First-principles data

Sr3CaIrO6 (R-3c), N substituting for O, 1 in 24; DFT-r2SCAN; lattice parameter along the a axis: 9.761 Å; c: 11.48 Å; mean separation between the doped site and its nearest neighbour (NN): 1.859 Å; volumetric strain based on volume per atom: 0.584 %
Mg3Zn2Sn (P4/mmm), neutral Zn vacancy, 54-atom cell, from the pure elements; PET-MAD-S 1.6 (machine-learned potential); energy of formation: 0.21 eV
Cd2Hg2SSe3 (Pm), neutral vacancy on the mercury sublattice (next to 4 Se), relative to the pure elements, supercell of 32 atoms; DFT-PBEsol; energy of formation: 2.19 eV
YSc2ZrSb2 (yttrium scandium zirconium antimonide) (I4mm), neutral vacancy on the antimony sublattice (next to 4 Sc, 4 Y and 1 Zr), relative to the pure elements, supercell of 30 atoms; PET-OMat-S (machine-learned potential); energy of formation: 3.78 eV
Hg2Zn2S3Se (Cm), (010) slab, d_slab = 6.0 Å; DFT-PBEsol; ionization energy: 5.89 eV
Zr2TaSe6 (zirconium tantalum selenide) (R-3); PET-OMAD-S (machine-learned potential) (remark: doubtful: it includes the strain energy of another functional's geometry); formation enthalpy: -1.15 eV/atom
CdZn3S2Te2 (Pm), neutral cadmium self-interstitial, 32 atoms/cell; r2SCAN+D3(BJ); calculated largest eigenvalue gap in the neighborhood of the Fermi level: 0.924 eV; calculated ε(lowest unoccupied) − ε(highest occupied): 0.924 eV
HfZrS2Se2 (P3m1); r2SCAN+D3(BJ); lattice parameter along the a axis: 3.713 Å; c: 24.10 Å
Ru2Si (ruthenium silicide) (Pnma), (010) slab, d_slab = 4.0 Å; DFT-PBEsol; near-Fermi-level density of states (DOS, window half-width ≈ 0.2 eV): 0.874 states/eV per atom
TiNiSi4 (C2/m), neutral Si vacancy (next to 4 Ni and 6 Si), 36-atom cell, from the pure elements; MACE-MPA-0 (machine-learned potential); energy of formation: 0.93 eV
Li-Mg-Pd-Sn compound LiMgPdSn (F-43m), (110) slab, d_slab = 6.8 Å; DFT-r2SCAN; near-Fermi-level density of states (DOS, window half-width ≈ 0.2 eV): 0.385 states/eV per atom
HfSc7As4 (hafnium scandium arsenide) (I-42m); MS-B86bl (remark: doubtful); near-Fermi-level density of states (DOS, window half-width ≈ 0.4 eV): 0.725 states/eV per atom; enthalpy of mixing ΔH_mix from the P4/nmm end members Sc2As and Hf2As: 0.420 meV/atom
BiSbSe3 (Pmn21), neutral Se vacancy (site 3 of 6), 40-atom cell, from the pure elements; HSE06+D3(BJ) (remark: doubtful: it includes the strain energy of another functional's geometry); energy of formation: 2.04 eV
BiSbSe2Te (R3m), titanium-on-antimony substitution, x_Ti = 25%; LAK; net magnetic moment of the simulation cell (spin only): 1 Bohr magnetons; highest spin magnetic moment among all atomic sites: 0.871 Bohr magnetons
Ca6As3O2 (Fmmm); DFT-HSE06; near-Fermi-level density of states (DOS, window half-width ≈ 0.4 eV): 0.441 states/eV per atom
Hf4Te3Se (C2); DFT-r2SCAN; crystal density: 10.89 g/cm3; mean nearest-neighbor separation: 2.811 Å; lattice parameter along the a axis: 5.274 Å; lattice parameter b: 12.90 Å; c: 5.270 Å; β (conventional cell): 90.03 °
Ba-Ag-Ga-Sn compound BaAg2GaSn (P4/nmm); r2SCAN+SOC (remark: doubtful: it includes the strain energy of another functional's geometry); formation enthalpy: -0.35 eV/atom
Ga5As3Se3 (Pmm2); PET-OMAD-S (machine-learned potential); Hill-averaged shear modulus GH: 26.34 GPa; aggregate Young's modulus Y (VRH): 65.93 GPa; Poisson's ratio (Voigt–Reuss–Hill average): 0.252; polycrystalline P-wave velocity: 3.925 km s⁻¹; polycrystalline transverse sound velocity: 2.261 km s⁻¹; Debye characteristic temperature from elastic data: 260.1 K
sodium yttrium oxide (C2/c), neutral vacancy on the oxygen sublattice (6-fold site), relative to the pure elements, supercell of 32 atoms; DFT-HSE06 (remark: doubtful: it includes the strain energy of another functional's geometry); energy of formation: 6.73 eV
AgCuIn2Se4 (silver copper indium selenide) (I-42m), antimony-on-selenium substitution, 1 in every 16 substituted; SG4 (remark: doubtful: it includes the strain energy of another functional's geometry); substitutional energy: 1.35 eV
Ti-Nb-Mn-Ru compound TiNbMnRu (P4mm); DFT-HSE06 (remark: doubtful: it includes the strain energy of another functional's geometry); formation enthalpy: -0.19 eV/atom
hexagonal Sb2Te (P-3m1), Fe substituting for Sb (site 2 of 3), 1 in 24; DFT-r2SCAN; near-Fermi-level density of states (DOS, window half-width ≈ 0.4 eV): 0.181 states/eV per atom; near-EF spin polarization: -11.33 %; net magnetic moment of the simulation cell (spin only): 4.021 Bohr magnetons; highest spin magnetic moment among all atomic sites: 3.409 Bohr magnetons
Sr-La-Au-In compound SrLaAuIn (F-43m), neutral lanthanum-on-indium antisite defect, relative to the pure elements, supercell of 32 atoms; optB88-vdW (remark: doubtful: it includes the strain energy of another functional's geometry); energy of formation: 2.29 eV
ScGaAlN3 (scandium gallium aluminum nitride) (P6_3mc), neutral vacancy on the aluminum sublattice, relative to the pure elements, supercell of 36 atoms; DFT-HSE06 (remark: doubtful: it includes the strain energy of another functional's geometry); energy of formation: 8.57 eV
La8SnSb3Te4 (R-3m), neutral vacancy on the tellurium sublattice (site 1 of 2), relative to the pure elements, supercell of 32 atoms; DFT-HSE06 (remark: doubtful: it includes the strain energy of another functional's geometry); energy of formation: 4.43 eV
YSO (Cmce); DFT-r2SCAN (remark: doubtful); me*: 0.54 m0
Mg-Ti-Au compound MgTiAu4 (P4/mmm), (110) slab, d_slab = 9.6 Å; optB86b-vdW (remark: doubtful: it includes the strain energy of another functional's geometry); γ_surf: 1.26 J m⁻²
CsRbAuP (cesium rubidium gold phosphide) (Ama2); PET-OMat-S+D3(BJ) (machine-learned potential); formation enthalpy: -0.45 eV/atom
Co-Ni-Cu compound CoNiCu2 (P3m1), (11-20) slab, d_slab = 5.0 Å; DFT-HSE06; magnetization M: 0.72 Bohr magnetons per atom
ScAlGe (scandium aluminum germanide) (Cmcm), (010) slab, d_slab = 19.6 Å; r2SCAN+rVV10; near-Fermi-level density of states (DOS, window half-width ≈ 0.2 eV): 0.309 states/eV per atom
Zr5Sn3P (zirconium tin phosphide) (P6_3/mcm), antimony-on-tin substitution, 1 in every 12 substituted; DFT-PBEsol; substitutional energy: -0.41 eV
KAs2 (potassium arsenide) (C2/m), barium-on-potassium substitution, 1 in every 12 substituted; DFT-HSE06; calculated largest eigenvalue gap in the neighborhood of the Fermi level: 0.691 eV; calculated ε(lowest unoccupied) − ε(highest occupied): 0.000 eV